Computed values

PET-OMat-S (machine-learned potential) run on GdSb2Y (R-3m) finished: heat of formation = -1.17 eV atom⁻¹
r²SCAN run on In2N5Sc2Y (Imm2) (remark: without LO-TO splitting) finished: highest optical phonon frequency at Γ = 612 cm-1